MACE-MPA-0+D3(BJ) (machine-learned potential) run on Hf2SSe3 in P3m1, -1.5% biaxial strain in the (0001) plane finished: lowest zone-center optical phonon frequency (negative if imaginary) = 24.44 cm-1
PBEsol run on CuCrS2 in R3m, no. 160, (0001)-plane biaxial strain: +2% finished: magnetic moment = 0.8 Bohr magnetons per atom
revTPSS run on TiGeO4 in P-421m, -2.25% biaxial strain in the (001) plane finished: theoretical direct band gap = 1.640 eV
PBEsol run on SnGe2S2O4 in P1, no. 1 finished: theoretical Eg = 1.7 eV
PBE run on MgZrOs2C4 in P4mm, no. 99, (110)-plane biaxial strain: -2% finished: density of states within about 0.2 eV of the Fermi energy = 0.477 states/eV per atom, E(ε) − E(0) = 8.543 meV atom⁻¹, half-trace of the in-plane stress tensor (compression negative) = -6.134 GPa
PET-OMAD-S (machine-learned potential) run on cubic perovskite SrZrO3 finished: modulus of rigidity (Hill average) = 89.02 GPa, VRH-averaged elastic modulus E = 224.6 GPa, elastic modulus C11 = 327.9 GPa, elastic modulus C12 = 71.79 GPa, elastic modulus C44 = 69.55 GPa, νH = 0.262; vs lab value: SrZrO3 (Pnma): Poisson's ratio = 0.25; SrZrO3 (perovskite, Pnma): Young's modulus = 170 GPa
PBE+D3(BJ) run on TiPtS4 in P2/m finished: theoretical Eg = 0.3 eV
r2SCAN run on ZrSnTe4, nanosheet finished: density of states within about 0.2 eV of the Fermi energy = 0.275 states/eV per atom